[r²SCAN] melt-quenched amorphous O66.67Si33.33, point defect Nb(Si), mean over sites (remark: the same calculation in HSE06 failed its lab check; a learned potential made the glass): trap level Et − Ev (0/+1) = 3.42 eV, trap level Et − Ev (−1/0) = 5.42 eV